{"formula": "AgCuAl2", "sg": "P-6m2", "case": "indium incorporated on the silver sublattice, 25% In substitution", "xc": "DFT (PBE)", "density of states within about 0.4 eV of the Fermi energy [states/eV per atom]": 0.360}
{"formula": "Ni2GeSi", "sg": "P2_1/m", "xc": "SevenNet-l3i5 (machine-learned potential)", "formation enthalpy [eV per atom]": -0.41}
{"formula": "ZrTaCN", "sg": "R3m", "case": "niobium incorporated on the tantalum sublattice, doped with 25% niobium and biaxially strained by +4.5% in the (0001) plane", "xc": "revPBE", "density of states within about 0.4 eV of the Fermi energy [states/eV per atom]": 0.345}
{"formula": "ZrHfO4", "sg": "P21/m", "case": "(010) surface, 5.2 Å film", "xc": "PET-MAD-S 1.6+D3(BJ) (machine-learned potential)", "surface energy per unit area [J/m2]": 2.15}
{"formula": "zinc blende GaAs (110)", "sg": "F-43m", "case": "t_film = 14.2 Å", "xc": "Tersoff (force field)", "surface energy per unit area [J/m2]": 0.92, "experiment": "surface energy 0.86 J/m² (zinc-blende, (110) face)"}
{"formula": "MgZnTe2", "sg": "P3m1", "xc": "PET-OMAD-S+D3(BJ) (machine-learned potential)", "formation enthalpy [eV per atom]": -0.52}
{"formula": "SrCu2As2", "sg": "I4/mmm", "case": "Au substituting for Cu, 1 in 10", "xc": "DFT-LDA", "remark": "doubtful: it includes the strain energy of another functional's geometry", "substitution energy E_sub [eV]": 0.26}
{"formula": "CuPt-ordered In2PAs", "sg": "R3m", "case": "(11-20) surface, 6.3 Å film", "xc": "HSE06 hybrid DFT", "computed E_g [eV]": 1.02}
{"formula": "GaAlPSb", "sg": "Cm", "case": "(10-10) biaxial strain ε_∥ = -1.5%, ordered-cell indexing", "xc": "HSE06@PBE", "computed largest gap near E_F [eV]": 0.813, "computed energy of the lowest unoccupied state relative to the highest occupied state [eV]": 0.813}
{"formula": "LiAuAsCl (010)", "sg": "Pmmn", "case": "t_film = 11.9 Å", "xc": "r2SCAN+SOC", "E_vac − E_F [eV]": 4.90}
{"formula": "LaBiAl2O6", "sg": "I-42m", "xc": "DFT (PBE)", "lattice constant a [Å]": 5.377, "c-axis length [Å]": 7.693, "mass density [g/cm3]": 7.435, "avg. NN distance r_NN [Å]": 2.039, "minimum nearest-neighbour distance [Å]": 1.923}
{"formula": "MnFe2Co2", "sg": "Imm2", "xc": "DFT-LDA", "remark": "doubtful", "density of states within about 0.2 eV of the Fermi energy [states/eV per atom]": 1.643, "spin polarization around the Fermi energy [%]": 2.00, "maximum spin magnetic moment on a single atom [Bohr magnetons]": 1.448}
{"formula": "As2Te3", "sg": "C2/m", "case": "two-dimensional (2D) nanosheet, 3 layers thick", "xc": "DFT-LDA", "computed minimum direct band gap [eV]": 0.528, "experiment": "bulk As2Te3 (C2/m): band gap 1.0 eV (298 K)"}
{"formula": "TiSi3C4", "sg": "Pmm2", "case": "neutral titanium monovacancy, 32-atom cell, chemical potentials of the pure elements", "xc": "MACE-MPA-0 (machine-learned potential)", "E_f [eV]": 5.12}
{"formula": "rh-In2O3 (0001)", "case": "t_film = 7.2 Å", "xc": "DFT (PBEsol)", "valence band maximum below the vacuum level [eV]": 6.77, "experiment": "In2O3 (Ia-3): ionisation energy 8.15 eV"}
{"formula": "HfTiO4", "sg": "P2/c", "xc": "r2SCAN meta-GGA", "computed E_g [eV]": 3.65, "experiment": "HfTiO4 (orthorhombic, Pbcn): optical gap 3.42 eV (nanostructure, nanocrystalline sputtered film, allowed indirect transition, optical transmission)"}